DFT results

crystal	space group	case	functional	remark	result
KH2PO2	C2/c	-	HSE06	-	optical dielectric constant 2.26; n 1.50; birefringence δ 0.023; R (below E$_g$) 0.040; α$_{el}$ 5.96 Å³ per formula unit
CuPN$_2$	I-42d, #122	hole transport	PBEsol on HSE06 bands + SOC	The mobility isn't shown to be converged with the carriers' mesh of wavevectors	band-edge effective density of states at room temperature 39 ×10¹⁹ per cm³; modeled Seebeck coefficient at a carrier concentration of 1 × 10¹⁸ cm⁻³ and 300 K 690 uV/K; modeled (S²σ)_max at room temperature 26 μW/(cm K²); optical dielectric constant 5.70; low-frequency dielectric constant ε(0) 10.1; phonon cutoff energy 140 meV